Calculated properties

ωB97M-V/SMD//B3LYP-D4 predicts that the aqueous cleavage of the Si-O bond of SiF3-OSiH3 (a cluster model of SiO2) by water (helped by H2SO4) (3 further explicit waters, etchant at 1 mol/L, its parts already together, associative path) (remark: this method missed its lab check; the change with temperature is unreliable) has an activation free energy at 80 °C (largest rise from the reactants or any earlier minimum) of 56.9 kJ mol⁻¹, a per-bond log10 TST rate (rate in s⁻¹) for 1 M preassociated etchant at T = 80 °C of 4.5, an activation free energy at 160 °C (largest rise from the reactants or any earlier minimum) of 73.0 kJ mol⁻¹ and a per-bond log10 TST rate (rate in s⁻¹) for 1 M preassociated etchant at T = 160 °C of 4.2.

r2SCAN+rVV10//rev-vdW-DF2 gives SiF2/CoSi2(110) with mixed Co/Si termination (remark: the same calculation in rev-vdW-DF2 missed its lab check) a surface binding energy of the adsorbate, Eb (negative if bound) of -2.45 eV and a formation energy referenced to gas-phase HF, SiH4 and H2 of -3.30 eV.

hybrid DFT (HSE06) gives tetragonal (P42/nmc) HfO2 with Ba on 3.12% of the cation sites and Nb on 6.25% of the cation sites (stress-free, one quasi-random Hf29Nb2BaO64 cell) (remark: not checked against measurements; the tetragonal cell is distorted, and is tetragonal only on average) an orientationally averaged ε∞ of 4.52.

DFT (r2SCAN) gives a H–O defect pair (H_i–O_i) in beta-gallium sesquioxide (#12) (charge +1, at a 3-fold site of O, C1 symmetry, local vibrational mode: the 4th highest of 4, a bend or wag of H across its bond to O) a fraction of the mode's kinetic energy localized on the defect's H atom of 0.83, a fraction of the mode's kinetic energy on one O atom 1.01 Å from the defect H atom of 0.10 and a fraction of the mode's kinetic energy localized on the defect's O atom of 0.02.

DD-r2SCAN gives Ti at an interstitial site (Ti_i) in 4H-carborundum (net spin moment: 0 μB for charge +4, 1 μB for charge +3) (remark: an unsure charge correction; such values missed their lab check) a spectral width of the emission at T = 0 K (e⁻ capture, initial q = +4) of 0.38 eV.

harmonic transition-state theory on optB88-vdW//rev-vdW-DF2 predicts that the reaction H2* → 2 H* on Al/Sc-terminated Al3Sc(111) precovered with 13.8 N per nm² (1.16 nm² cell) (remark: the same calculation in rev-vdW-DF2 missed its lab check on clean surfaces' barriers; the surface itself rearranges; the layer rearranges into a lower form than its reference; counts from the reactant's rearranged layer; the layer is metastable) has a log10 k_fwd (s⁻¹) at 200 °C of 2.2, a log10 k_fwd (s⁻¹) at 300 °C of 3.5, a log10 k_fwd (s⁻¹) at 400 °C of 4.5 and a log10 of the reverse reaction rate per site in s⁻¹ at unit coverages and 300 °C of -6.8.

DFT-PBEsol predicts that calcium-doped Hf0.5Zr0.5O2, monoclinic P21/c polymorph, 6.25% cation-site substitution, 3.12% of O sites vacant as compensation (film constrained in plane to the (001) net of the polar phase, biaxially strained by 0%, own lowest-energy orientation, alloy modeled by one Hf15Zr15Ca2O62 SQS) (remark: not checked against measurements) has a direction-averaged clamped-strain static permittivity of 18.9, an out-of-plane static permittivity at fixed strain, long axis along the film normal and twofold axis in plane of 16.1, an orientationally averaged ε∞ of 5.00, a lowest principal static dielectric constant at constant strain of 15.8, a middle eigenvalue of the static dielectric tensor at fixed strain of 20.3 and a largest principal low-frequency dielectric constant, clamped (fixed strain) of 20.5.

transition-state theory on optB88-vdW//r2SCAN+rVV10 gives the reaction MoCl5 → MoCl4* + Cl* at a full inhibitor layer of dichlorodimethylsilane (bound by SiMe2Cl2 + H* → SiC2H6Cl* + HCl; 3.6 per nm²) on amorphous Al2O3 surface with an OH density of 7.2 nm⁻² (1.11 nm² surface unit cell, gas-phase pressure of 10 Pa) (remark: not checked against measurements; a surface atom is drawn up, over an unknown barrier; an inhibitor lifts off the surface, over an unknown barrier; from a constrained structure, not a true saddle; includes a rearrangement of the surface; one patch of a glass that a learned potential made; other bonds change too; the slab has a lower form; the top may be a constrained point on the way into the layer; with estimated vibrations) a log10 of the first-order rate constant for reaction of the adsorbed species, in s⁻¹, at 400 °C of -15.1.